Simulation summary

According to TM, a neutral hydrogen interstitial defect in NbSi in P2_13 (32-atom simulation cell) has a density of states within about 0.4 eV of the Fermi level of 0.444 states/eV per atom. At the TM level, Au substituting for Pd (site 2 of 5) in ScPd14Zn in P4/mmm (3.57% Au) shows a density of states within about 0.4 eV of the Fermi level of 1.055 states/eV per atom. According to HSEsol, a neutral barium vacancy in BaRu2BP in I4mm (25-atom simulation cell) (remark: doubtful: the average over energy may be far from the value at the Fermi level itself, and can even change the other way) has a density of states within about 0.4 eV of the Fermi level of 0.263 states/eV per atom. At the r2SCAN+D3(BJ) level, NiNb2S4Se2 in C2/m shows a density of states within about 0.4 eV of the Fermi level of 0.162 states/eV per atom. According to r2SCAN+SOC, a tin atom occupying a bismuth lattice site in Pd2BiO4 in P-1 (site fraction 1/4) has a density of states within about 0.4 eV of the Fermi level of 0.200 states/eV per atom. At the DFT-PBEsol level, a neutral yttrium vacancy in Y3IrAl3SnGe in P3 (27-atom simulation cell) shows a density of states within about 0.4 eV of the Fermi level of 0.301 states/eV per atom. According to DFT-HSE06, C15 TiCo2 has a density of states within about 0.4 eV of the Fermi level of 0.897 states/eV per atom. At the rVV10 level, a neutral bismuth vacancy in Pt2BiSe3 in R-3m (48-atom simulation cell) shows a density of states within about 0.4 eV of the Fermi level of 0.443 states/eV per atom. At the DFT (LDA) level, a magnesium atom occupying a silicon lattice site in dihafnium silicide in I4/mcm (site fraction 1/8) shows a density of states within about 0.4 eV of the Fermi level of 0.618 states/eV per atom. At the r2SCAN+D3(BJ) level, a gallium atom occupying a platinum lattice site (site 1 of 2) in TiPt4Se10 in P-3m1 (site fraction 1/12) shows a density of states within about 0.4 eV of the Fermi level of 0.242 states/eV per atom. According to DFT-r2SCAN, a cobalt atom occupying a nickel lattice site in ZrNiCuZn in F-43m (site fraction 1/8) has a density of states within about 0.4 eV of the Fermi level of 0.632 states/eV per atom, a spin polarisation near the Fermi level of 1.67 %, a net spin moment of the cell of 0.702 μB and a largest spin moment on one atom of 1.619 μB. At the DFT-PBEsol level, ScZrCoGe2 in C2/m shows a density of states within about 0.4 eV of the Fermi level of 0.617 states/eV per atom.